Compound, Symmetry, Case, Method, Remark, Density of states within about 0.4 eV of the Fermi energy [states/eV per atom]
Sn3Si5, I-42m, -, GGA-PBEsol, -, 0.421
WTa3HfC5, Imm2, -, RPBE, -, 0.324
PdPt3Ge2Si2, Pm, -, GGA-PBEsol, -, 0.260
Mo2WTaSi8, Pmmm, "Ta(Si) (q = 0) defect (next to 4 Mo, 5 Si and 1 Ta), 24-atom host supercell", GGA-PBEsol, -, 0.251
CrMo2TaN4, P-6m2, "V(Ta) (q = 0) defect, 32-atom host supercell", TPSS, "doubtful: the average over energy may be far from the value at the Fermi level itself, and can even change the other way", 0.562
rock-salt zirconium(III) nitride, -, "H(i) (q = 0) defect, 32-atom host supercell", GGA-PBEsol, -, 0.302
ReHf2S3Se3, -, two-dimensional structure, SCAN, doubtful, 0.500
Mo3W2Si3, C2/c, -, r²SCAN, -, 0.553
MnP-type NiSi, Pnma, -, GGA-PBE, -, 0.287
ZnTh2, I4/mcm, -, TPSS, -, 1.126
TaS2, -, "In substituting for Ta in a sheet, 25% In", r²SCAN, -, 0.364
Al7Cu, P2/m, -, r2SCAN+rVV10, -, 0.361
fluorite-type CuAl2, -, "C(i) (q = 0) defect, 24-atom host supercell", GGA-PBEsol, -, 0.295
ReMoTa2S4Te4, Pm, -, PBE+D3(BJ), doubtful, 0.273
CdMg, P3m1, +1.5% biaxial strain in the (0001) plane, r²SCAN, -, 0.341
ZrHf3C2N2, Pm, "V(Zr) (q = 0) defect, 32-atom host supercell", GGA-PBEsol, -, 0.176